| compound | symmetry | system | method | remark | result |
|---|---|---|---|---|---|
| Cu2STe | P-4m2 | +0.8% biaxial strain in the (100) plane | DFT-LDA | - | volume 19.9 Å³ per atom |
| LaZnGa | P6₃/mmc | - | vdW-DF3-opt1 | - | computed band gap 0.00 eV |
| Hg₂Zn₄S₅Se | R3m | - | DFT-LDA | doubtful: it includes the strain energy of another functional's geometry | formation energy -0.60 eV per atom |
| Bi₂WO₆ | Aea2 | -2.25% [010] uniaxial strain, lateral dimensions fixed | HSE | - | computed smallest direct gap 3.207 eV |